Calculated properties

Within HSE06, O vacancy near the amorphous HfO₂/amorphous Al₂O₃ interface (3.0 Å into the amorphous HfO2 from interface 1, at a site bonded to 3 Hf) (remark: one site in one model; a metastable level; not converged with the cell's size; a lower structure may be missing; this method missed its lab check; includes rebonding) is found to have an ε_vert(+1→+2) − E_VBM(a-HfO₂) of 2.30 eV, a reorganisation energy released in charge state +2 after vertical charge transition from +1 of 1.87 eV and a 1D configuration coordinate offset ΔQ, charge states +2/+1 of 12.7 amu^½ Å.